First-principles data

| Formula | Symmetry | System | Method | Remark | Result |
|---|---|---|---|---|---|
| a 4-atom Ni cluster on Si(111), with one CH3 on each top Si atom | - | lowest form found, unreacted with the surface | rev-vdW-DF2 | the same calculation in r2SCAN+rVV10 missed its lab check; may include a change of the surface itself; an atom lies within the surface; the flat form isn't level | energy per atom relative to the bulk metal 0.87 eV; energy to split into adsorbed clusters of 2 and 2 atoms 2.55 eV |
| gas-phase dissociative ionization e⁻ + PH2Ph → PHPh + H⁺ + 2 e⁻ | - | - | PBE0-D3(BJ)//ωB97X-D3(BJ) | not checked against measurements | thermochemical threshold energy at 0 K 16.73 eV |
| OSG network (SiCOH) of composition Si32C16O48H32 whose bridging units are 25% CH2 | - | one NH3 molecule, lowest-energy solute site in one amorphous cell, centred 2.08 Å from the nearest atom of the solute-free host, minimum solute–host separation r(H–H) = 2.28 Å | PBE0-D3(BJ) on r2SCAN+rVV10 geometries | not checked against measurements; the glass is a bond-switching model | solution energy (from the free gas, negative if bound) -0.44 eV |
| the gas-phase ion-pair formation e⁻ + AsCl2Br → AsCl2⁺ + Br⁻ + e⁻ | - | - | CCSD(T)//ωB97X-D3(BJ) | not checked against measurements | thermochemical threshold energy at 0 K 7.88 eV |
| amorphous ternary oxide containing indium and zinc in a mole ratio of 1 to 3 | - | Zn atom (bonded to 5 O at 1.96 to 2.34 Å), quenched structure 4, no defects | r²SCAN | such values missed their lab check; a learned potential made the glass | quadrupole coupling C_Q of ⁶⁷Zn -14.0 MHz; field-gradient asymmetry η 0.25 |
| an adlayer of BH on Mo(111) | - | 1.2 nm² cell | RPBE//rev-vdW-DF2 | - | mean formation energy per adsorbate (0.8 per nm², against BH3(g) and H2(g)) -1.50 eV; mean formation energy per adsorbate (5.8 per nm², against BH3(g) and H2(g)) -1.92 eV; mean formation energy per adsorbate (8.3 per nm², against BH3(g) and H2(g)) -1.88 eV; mean formation energy per adsorbate (11.6 per nm², against BH3(g) and H2(g)) -1.81 eV; mean formation energy per adsorbate (14.1 per nm², against BH3(g) and H2(g)) -1.65 eV; mean formation energy per adsorbate (17.5 per nm², against BH3(g) and H2(g)) -1.53 eV |
| gas-phase reaction Si(OCH3)3(CH2CH2CH3) + Si(CH3)(OSiH3)3 → Si(CH3)(OCH3)2(CH2CH2CH3) + Si(OCH3)(OSiH3)3 | - | second reactant: a molecular model of a methyl; surface modeled: a low-k organosilicate | PW6B95-D3(BJ)//ωB97X-D3(BJ) | not checked against measurements | activation enthalpy at 298 K (from separated reactants, singlet path) 190.9 kJ/mol |
| gaseous SiH3Cl | - | name: chlorosilane | ωB97X-D3(BJ) | - | zero-point energy 0.722 eV; lowest harmonic wavenumber 560 cm-1; highest harmonic wavenumber 2286 cm-1 |
| PtAl2 | Fm-3m | fluorite-type structure, in tension along [100], other stresses relaxed | r²SCAN | past the first instability in r2SCAN | transverse strain (along [010], at 55% tensile strain) -12.4 %; transverse strain (along [010], at 57.5% tensile strain) -12.6 %; transverse strain (along [010], at 60% tensile strain) -12.9 %; transverse strain (along [010], at 62.5% tensile strain) -13.1 % |
| gaseous ZnEt(SMe) | - | name: ethyl(methanethiolato)zinc | PBE0-D3(BJ)//ωB97X-D3(BJ) | not checked against measurements | vertical ionization energy 8.54 eV; adiabatic ionization energy 8.34 eV; adiabatic electron affinity 0.04 eV; anion vertical detachment energy 0.97 eV |
| Al–As bond scission in AlCl2(H2O)-AsH2, a molecular model of AlAs, via acidic hydrolysis with H3O⁺ in water | - | hydrolytic pathway, 1 M etchant, 3 added explicit waters | LC-ωPBE-D3(BJ)/SMD//B3LYP-D4 | this method missed its lab check; includes the metal's uptake of water; the metal may hold too few waters | Gibbs energy of the reactant complex relative to the separated reactants (25 °C) 20.6 kJ/mol; Gibbs energy of the first transition state relative to the separated reactants (H transfer, 25 °C) 34.0 kJ/mol; Gibbs energy of the intermediate relative to the separated reactants (with the bond whole and no new group other than water on the metal, 25 °C) -63.1 kJ/mol; Gibbs energy of the product complex relative to the separated reactants (25 °C) -70.2 kJ/mol |
| cubic gallium arsenide | F-43m | Si_Ga at the (111) extrinsic stacking fault, defect charge of +1 | r2SCAN (VASP) | not checked against measurements; uncertain by about 0.005 eV from the potential step across the fault | segregation energy (on the site nearest the fault plane, negative if bound, from the side of the polar fault on which the guest's energy is lower) -0.015 eV |
| a-InGaZnO4 obtained at a quenching rate of 3 K ps⁻¹ | - | O atom (bonded to 1 Ga and 2 Zn at 1.87 to 1.95 Å), quenched structure 8, no defects | r2SCAN with semicore states | such values missed their lab check; a learned potential made the glass | quadrupole coupling C_Q of ¹⁷O -3.76 MHz |
| elementary step CH3CHCH* + * → CH2CHCH* + H* on CoSi2(111) with Si termination | - | - | optB88-vdW//rev-vdW-DF2 | not checked against measurements | reaction energy (each species adsorbed separately) 0.24 eV |
| orthorhombic dicobalt phosphide | Pnma | - | optB88-vdW//rev-vdW-DF2 | not checked against measurements; a lower electronic state may exist | energy of formation (from solid Co and black phosphorus) -0.47 eV per atom |
| reaction Co(iPr-amd)* + H* → Co* + HiPr-amd* on Al/Co-terminated CoAl(110) | - | HiPr-amd: N,N'-diisopropylacetamidine, iPr-amd: N,N'-diisopropylacetamidinate | r2SCAN+rVV10//rev-vdW-DF2 | the same calculation in rev-vdW-DF2 missed its lab check; the energy of spin polarization is rev-vdW-DF2's; the program warned about an electronic state; the saddle is only one stage's, and another may be higher; DFT didn't follow the whole path; the slab's lower magnetic state isn't used | activation barrier from the separately adsorbed reactants 1.85 eV |
| O3 adsorbed on bare α-Al2O3(0001) | - | coverage 0.73 per nm², intact | r2SCAN+rVV10 | - | shortest bond from adsorbate O to surface Al 1.90 Å; largest change in O-O bond length on adsorption 0.102 Å |
| H_i near the Si3N4/Al0.25Ga0.75N interface, both polar faces of Al0.25Ga0.75N | - | 5.8 Å into Al0.25Ga0.75N from interface 2, N face (000-1) of Al0.25Ga0.75N against Si3N4, bonded to 1 N at charge +1 and to 3 Al at charge -1 | HSE06 | one site in one model; the H stays a proton, with its electrons on the stack's own atoms; this method missed its lab check | isotropic Ga-69 hyperfine coupling of the atom with the most spin (charge state 0) 2146.5 MHz |
| diffusion of the Co self-interstitial in bulk B20 CoSi | - | - | RPBE | the same calculation in r2SCAN missed its lab check; not relaxed in its magnetic state | migration barrier 1.22 eV |
| Br atom elimination from AlHBr upon gas-phase electron capture to leave the AlH⁻ anion | - | - | r2SCAN-D4//ωB97X-D3(BJ) | not checked against measurements | thermochemical threshold energy at 0 K 2.92 eV |
| reaction Al(CH3CH(CH2)CH3)(dmap)* → Al(CH3CH(CH2)CH3)* + dmap* on Al-terminated θ-CuAl2(001) | - | dmap: 1-dimethylamino-2-propoxide | rev-vdW-DF2 | DFT didn't follow the whole path | Al-O distance in the transition state (breaking bond) 2.62 Å; magnitude of the transition state's imaginary frequency (rigid slab) 87 cm-1; net Bader charge on the adsorbate in the transition state -0.84 e; zero-point correction to the forward barrier -0.03 eV |
| bare TiN(100) | - | reaction C6H6N* + H2 → aniline + H* at a full inhibitor layer of aniline (bound by aniline → C6H6N* + ½ H2; 4.5 per nm²), 1.78 nm² cell | rev-vdW-DF2//r2SCAN+rVV10 | r2SCAN+rVV10 missed its lab check on layers' densities and losses | activation barrier (from the adsorbed state) 0.48 eV; transition-state energy (relative to the separated reactants) 0.30 eV; reaction energy (from the separated reactants to the adsorbed products) 0.06 eV; reaction energy (from the separated reactants to the separated products) 1.60 eV; desorption energy of the gaseous product 1.54 eV |
| RuO(tmm) adsorbed on Ru(10-11) | - | tmm: trimethylenemethane | r2SCAN+rVV10//rev-vdW-DF2 | the same calculation in rev-vdW-DF2 missed its lab check | formation energy (against Ru(s), CH4(g), H2O(g) and H2(g)) 2.45 eV |
| free pair of neutral scandium and krypton atoms | - | lowest-energy spin-unrestricted solution found | scalar-relativistic MP2 | unlike r2SCAN's | net number of unpaired spins (1.2 Å apart) 1 |
| an extra Ca atom in hydrogenated amorphous silicon carbonitride (SiCN:H) with 39% H | - | charge +1, Fermi level at mid-gap, mean over cells' lowest sites | HSE06 on r2SCAN geometries | not checked against measurements; the glass is a bond-switching model; charge or spin leaves the guest in some cells; the glass settled further in some cells | solution energy (against a free Ca atom) -1.53 eV |
| gaseous VI4 | - | name: vanadium tetraiodide | ωB97X-D3(BJ) | - | zero-point energy 0.093 eV; lowest harmonic wavenumber 41 cm-1; highest harmonic wavenumber 364 cm-1 |
| gaseous Rh(acac)3 | - | name: tris(acetylacetonato)rhodium | r2SCAN-D4//ωB97X-D3(BJ) | not checked against measurements | vertical ionization energy 6.94 eV; adiabatic ionization energy 6.97 eV; adiabatic electron affinity 0.43 eV; anion vertical detachment energy 1.69 eV |
| A-type lanthanum oxide | - | Bi incorporated on the La sublattice, global-minimum configuration found for each charge state | r²SCAN | not checked against measurements | transition level above valence band (+2/0) 0.67 eV; pressure coefficient of the transition level's height above the valence band (+2/0) -16 meV/GPa; pressure coefficient of the transition level's depth below the conduction band (+2/0) 18 meV/GPa |
| the gas-phase ion-pair formation e⁻ + MoH2Cl2 → MoHCl2⁺ + H⁻ + e⁻ | - | - | ωB97M-V//ωB97X-D3(BJ) | not checked against measurements | thermochemical threshold energy at 0 K 10.55 eV |
| 2-atom Al cluster supported on α-cristobalite SiO2(101) with a single-silanol density of 4.9 nm⁻² | - | no reaction with the surface | PBEsol | the same calculation in r2SCAN+rVV10 missed its lab check | energy of the heaped or upright form less the flat-lying form -0.01 eV |
| TiAl3 | I4/mmm | O migration by the interstitial mechanism, at the highest saddle for diffusion within the (001) plane, O next to 3 Al and 1 Ti | r²SCAN | - | shortest O-Al distance 1.77 Å; shortest O-Ti distance 1.99 Å; distance of O from the nearest ideal Al site 1.46 Å; length of O's hop 1.53 Å |
| amorphous Ga-Zn oxide (Ga:Zn = 1:5) | - | O atom (bonded to 1 Ga and 3 Zn at 1.89 to 2.08 Å), defect-free, quenched sample 2 | r²SCAN | such values missed their lab check; a learned potential made the glass | quadrupole coupling C_Q of ¹⁷O -2.23 MHz; field-gradient asymmetry η 0.73 |